First-principles data

Mg2Pd3Au (P21/m) by DFT-r2SCAN -> calculated density 9.95 g/cm³, formation energy with respect to competing phases 10 meV/atom, cohesive energy of the solid 3.79 eV per atom, total density of states (TDOS) at EF 0.36 per eV per atom
Bi3ScO6 (R-3) by DD-r²SCANH with spin-orbit coupling -> theoretical energy gap 3.36 eV
BaLu2O4 (Pnma) by r²SCAN (on a learned potential's structures, which DFT didn't relax again where its forces were small, with any size correction from that potential's own relaxations) -> migration energy Em of Cu_i along the easiest route 0.84 eV
Hf2CuAl3 (R-3m) by DFT-r2SCAN -> E_surf for the lowest-energy termination of the most easily formed face 1.53 J/m2, work function of the most stable termination of the lowest-energy surface 4.36 eV
Ca3Fe2TiO8 (P21) by r²SCAN+U -> rigidity modulus 70 GPa, modulus of elasticity in tension 181 GPa
beta-magnesium molybdate(110) by the study of adsorption in HSE06+D4 (starting from r²SCAN's structures) -> ΔE_ads(CO) at the HSE06-D4 level -0.34 eV
BaPb3Bi (R3m) by DFT-r2SCAN -> volume per atom 38.7 Å³/atom
Sc2Mo (P4/nmm), compare: elements by RPBE -> RPBE equilibrium volume 21.94 Å³/atom, RPBE enthalpy of formation ΔHf at 0 K 0.029 eV per atom, maximum local magnetic moment (RPBE) 0.29 μ_B
Ca2Cu2Si (C2/c) by DFT-r2SCAN -> volume per atom 19.4 Å³/atom
Sc2ZrO (Cmmm), (100) surface by the study of a molecule's splitting in DFT (r²SCAN, on a path from the gas that only a learned potential relaxed) (remark: on (100)) -> kinetic barrier to dissociative adsorption of H2 gas with the r2SCAN meta-GGA 0 eV
La5Cu2 (C2/c) by DFT-r2SCAN -> volume per atom 30.5 Å³/atom
YNiAl2 (Cmcm) by DFT-r2SCAN -> magnetic moment per atom 0.00 μB per atom